{"formula": "TaTi3Si2Ge2", "sg": "#25", "xc": "rev-vdW-DF2", "electronic density of states near the Fermi level (within about 0.4 eV) [states/eV per atom]": 0.570}
{"formula": "Y2ScGa9", "sg": "#123", "case": "Lu substitutional on Y (Lu_Y), 1 in 4", "xc": "HSEsol", "electronic density of states near the Fermi level (within about 0.4 eV) [states/eV per atom]": 0.314}
{"formula": "Mn2FeGa", "sg": "#123", "case": "neutral Mn on the Ga site (Mn_Ga), 32-atom cell", "xc": "r2SCAN", "remark": "doubtful: it relaxed to a cell whose proportions differ from the given one's by over 8%", "electronic density of states near the Fermi level (within about 0.4 eV) [states/eV per atom]": 0.581, "spin polarisation near the Fermi level [%]": -49.56, "total spin magnetic moment of the cell [μB]": 79.1, "largest on-site spin moment [μB]": 3.655}
{"formula": "ordered Hf0.5Zr0.5Fe2", "sg": "#216", "xc": "v2-sregTM", "electronic density of states near the Fermi level (within about 0.4 eV) [states/eV per atom]": 0.732, "spin polarisation near the Fermi level [%]": -9.09, "largest on-site spin moment [μB]": 1.882}
{"formula": "Sr3TiFe2O9", "sg": "#164", "case": "Ni substitutional on Fe (Ni_Fe), 1 in 6", "xc": "r2SCAN+rVV10", "electronic density of states near the Fermi level (within about 0.4 eV) [states/eV per atom]": 0.103, "spin polarisation near the Fermi level [%]": 65.76, "total spin magnetic moment of the cell [μB]": 20, "largest on-site spin moment [μB]": 3.210}
{"formula": "MoFeGa", "sg": "#189", "case": "neutral missing Fe atom (v_Fe) (next to 2 Fe, 6 Ga and 3 Mo), 27-atom cell", "xc": "AM05", "electronic density of states near the Fermi level (within about 0.4 eV) [states/eV per atom]": 0.686, "spin polarisation near the Fermi level [%]": 0.48, "total spin magnetic moment of the cell [μB]": 1.215, "largest on-site spin moment [μB]": 0.419}
{"formula": "Mn2Pd12BiSb", "sg": "#139", "xc": "r2SCAN", "electronic density of states near the Fermi level (within about 0.4 eV) [states/eV per atom]": 0.611, "spin polarisation near the Fermi level [%]": -1.79, "largest on-site spin moment [μB]": 4.208, "alloy formation enthalpy from the P4/mmm parent compounds MnPd6Bi and MnPd6Sb [meV atom⁻¹]": 2.264}
{"formula": "TiTa2Nb3Ru6", "sg": "#107", "xc": "r2SCAN", "remark": "doubtful: the average over energy may be far from the value at the Fermi level itself, and can even change the other way", "electronic density of states near the Fermi level (within about 0.4 eV) [states/eV per atom]": 0.716}
{"formula": "Hf3TaRu4", "sg": "#123", "xc": "LDA (VWN)", "electronic density of states near the Fermi level (within about 0.4 eV) [states/eV per atom]": 0.637}
{"formula": "TiAu2Ga", "sg": "#123", "xc": "LDA", "electronic density of states near the Fermi level (within about 0.4 eV) [states/eV per atom]": 0.796, "spin polarisation near the Fermi level [%]": 0.02, "largest on-site spin moment [μB]": 0.197}
{"formula": "TaWMoP3", "sg": "#25", "case": "neutral native Ta interstitial (Ta_i), 48-atom cell", "xc": "SOGGA", "electronic density of states near the Fermi level (within about 0.4 eV) [states/eV per atom]": 0.438}
{"formula": "Ta2NbW4", "sg": "Cm", "case": "Hf substituting for Ta (8-fold site), 1 in 8", "xc": "r2SCAN", "electronic density of states near the Fermi level (within about 0.4 eV) [states/eV per atom]": 0.684}
{"formula": "CrFe2GaC", "sg": "#123", "xc": "PBEsol", "electronic density of states near the Fermi level (within about 0.4 eV) [states/eV per atom]": 0.879, "spin polarisation near the Fermi level [%]": -12.29, "largest on-site spin moment [μB]": 1.046}
{"formula": "TiPd14Sn", "sg": "#123", "xc": "optPBE-vdW", "electronic density of states near the Fermi level (within about 0.4 eV) [states/eV per atom]": 1.014}
{"formula": "Mg3RuZn8", "sg": "#156", "case": "neutral missing Zn atom (v_Zn) (site 1 of 4), 36-atom cell", "xc": "HSE06", "electronic density of states near the Fermi level (within about 0.4 eV) [states/eV per atom]": 0.215}
{"formula": "Rh3Bi2S2", "sg": "#199", "xc": "HSE06", "electronic density of states near the Fermi level (within about 0.4 eV) [states/eV per atom]": 0.395}
{"formula": "Y3Zn2Al7", "sg": "R-3m", "case": "neutral Al-on-Zn antisite, 48-atom cell", "xc": "PBEsol", "remark": "doubtful", "electronic density of states near the Fermi level (within about 0.4 eV) [states/eV per atom]": 0.358}
{"formula": "UFe6Ge6", "sg": "#191", "xc": "r2SCAN", "electronic density of states near the Fermi level (within about 0.4 eV) [states/eV per atom]": 0.726, "spin polarisation near the Fermi level [%]": 2.58, "largest on-site spin moment [μB]": 2.552}
{"formula": "Sc4FeGa", "sg": "#15", "xc": "mBEEF", "electronic density of states near the Fermi level (within about 0.4 eV) [states/eV per atom]": 0.923}
{"formula": "Hf2Zr6ON", "sg": "#225", "xc": "HSE06", "electronic density of states near the Fermi level (within about 0.4 eV) [states/eV per atom]": 0.613, "alloy formation enthalpy from the Pm-3m parent compounds HfZr3O and HfZr3N [meV atom⁻¹]": -9.175}
{"formula": "ordered Ir4CuAl2.5Ga0.5", "sg": "#38", "xc": "r2SCAN", "electronic density of states near the Fermi level (within about 0.4 eV) [states/eV per atom]": 0.358, "alloy formation enthalpy from the I4/mmm parent compounds Ir4CuGa3 and Ir4CuAl3 [meV atom⁻¹]": 2.692}
{"formula": "Ru2Ir2Co3", "sg": "#8", "xc": "r2SCAN", "electronic density of states near the Fermi level (within about 0.4 eV) [states/eV per atom]": 1.011, "spin polarisation near the Fermi level [%]": -29.73, "largest on-site spin moment [μB]": 1.994}
{"formula": "2H-NbSe2", "case": "Sb substitutional on Se (Sb_Se), 1 in 36", "xc": "BEEF-vdW", "remark": "doubtful: the cells may differ in a second way, such as a distortion that only some of them made, so their differences needn't come from the stated change", "electronic density of states near the Fermi level (within about 0.4 eV) [states/eV per atom]": 0.715}
{"formula": "HfNb2Ir9", "sg": "#164", "xc": "HSE06", "electronic density of states near the Fermi level (within about 0.4 eV) [states/eV per atom]": 0.282, "GH [GPa]": 225.4, "polycrystalline Young's modulus (Hill) [GPa]": 554.1, "alloy formation enthalpy from the Pm-3m parent compounds NbIr3 and HfIr3 [meV atom⁻¹]": -20.45, "Poisson's ratio (Hill)": 0.229, "polycrystalline P-wave velocity [km/s]": 5.721}
{"formula": "Ti4Ir2Co", "sg": "R-3m", "xc": "HSE03", "electronic density of states near the Fermi level (within about 0.4 eV) [states/eV per atom]": 0.537, "spin polarisation near the Fermi level [%]": 21.88, "largest on-site spin moment [μB]": 1.822}
{"formula": "Rh2Zn", "sg": "I4/mmm", "case": "In substituting for Zn, 1 in 9", "xc": "PBEsol", "electronic density of states near the Fermi level (within about 0.4 eV) [states/eV per atom]": 1.143}
{"formula": "Mn2Ga3", "sg": "#83", "case": "Sn substitutional on Ga (Sn_Ga) (next to 8 Ga and 4 Mn), 1 in 18", "xc": "r2SCAN+rVV10", "electronic density of states near the Fermi level (within about 0.4 eV) [states/eV per atom]": 0.448, "spin polarisation near the Fermi level [%]": -10.96, "largest on-site spin moment [μB]": 3.401}
{"formula": "HfAg3S4", "sg": "#215", "case": "neutral missing S atom (v_S), 32-atom cell", "xc": "AM05", "electronic density of states near the Fermi level (within about 0.4 eV) [states/eV per atom]": 0.505}
{"formula": "ordered Sr0.25Ca0.75Cu", "sg": "#156", "xc": "r2SCAN+rVV10", "electronic density of states near the Fermi level (within about 0.4 eV) [states/eV per atom]": 0.579}
{"formula": "Ag5Al7", "sg": "#65", "xc": "r2SCAN", "remark": "doubtful: differences from other cells or methods may come from unequal k-meshes, smearings or other settings", "electronic density of states near the Fermi level (within about 0.4 eV) [states/eV per atom]": 0.299}
{"formula": "SrPdIn4", "sg": "P21/m", "case": "Au substituting for Pd, 1 in 4", "xc": "r2SCAN", "electronic density of states near the Fermi level (within about 0.4 eV) [states/eV per atom]": 0.347}
{"formula": "K2BaTa3O9", "sg": "#164", "case": "neutral native Ba interstitial (Ba_i), 30-atom cell", "xc": "MS0", "electronic density of states near the Fermi level (within about 0.4 eV) [states/eV per atom]": 0.189}